Calculated properties

IrSbSe in Pca21; r2SCAN with spin–orbit coupling (remark: The undoped crystal's own electrons and holes change the coefficient by 10 μV/K or more up to 10¹⁸ per cm³ at 900 K, and the second set's often at heavier doping and lower temperature too. Those values hang on the gap, and on giving electrons and holes the same relaxation time. r2SCAN usually makes a gap too narrow. HSE06 gives these bands a gap of 1.55 eV); intrinsic Saa(600 K) -182 μV/K; intrinsic Saa(900 K) -199 μV/K; intrinsic Seebeck coefficient along the b axis at 600 K -58 μV/K; intrinsic Seebeck coefficient along the b axis at 900 K -123 μV/K; thermoelectric power of the undoped crystal parallel to the c axis at 600 K -77 μV/K; thermoelectric power of the undoped crystal parallel to the c axis at 900 K -142 μV/K
Ta2O5 in Pmma; r2SCAN meta-GGA; SOC-corrected cohesive energy 7.22 eV per atom [expt.: Ta2O5 (rhombic): cohesive energy = 7.1745 eV per atom (0 K)]
A15 Zr3Au in Pm-3n; r2SCAN meta-GGA; superconducting transition temperature for μ* = 0.10 4.6 K; superconducting transition temperature for μ* = 0.16 2.2 K
La3MnGaSe7 in P6_3, hexagonal; r2SCAN+rVV10 and HSE06 (remark: signs depend on the cell's orientation); piezoelectric polarisation per unit strain, e14 -0.05 C m⁻²; piezoelectric polarisation per unit strain, e15 0.13 C m⁻²; piezoelectric polarisation per unit strain, e31 0.35 C m⁻²; piezoelectric polarisation per unit strain, e33 -1.60 C m⁻²